First-principles data

Formula	Space group	Method	CIELAB lightness	CIELAB a*	b* value	Chroma C*
Cu2Ag5	I4/mmm	DFT (r2SCAN)	93	3	15	15